| formula | symmetry | system | functional | result |
|---|---|---|---|---|
| ordered CdTe0.25S0.75 | P-43m | - | HSE06+D3 | magnetic moment per atom 0.0 Bohr magnetons per atom |
| corundum-type In2O3 | R-3c | (01-12) surface | r2SCAN+rVV10 | surface formation energy 1.5 J/m² |
| BaPb2As2 | R-3m | - | r2SCAN+rVV10 | formation enthalpy -0.7 eV/atom |
| LiBaAs | P-6m2 | - | r2SCAN+rVV10 | magnetic moment per atom 0.0 Bohr magnetons per atom |